Within DFT (r2SCAN), neutral antisite Cu on the Ti sublattice (CuTi) in Ti2Cu3Al3 (space group Pmmm) (32-atom supercell) is found to have a mean outward displacement of first-shell atoms from the defect site of -0.038 Å and a max. displacement of host atoms of 0.099 Å.
A neutral Ga-on-Ti antisite in TiIr2Ga (space group P4/mmm) (32-atom cell) was studied in DFT (r2SCAN), where its mean outward displacement of first-shell atoms from the defect site equals 0.005 Å and its max. displacement of host atoms equals 0.020 Å.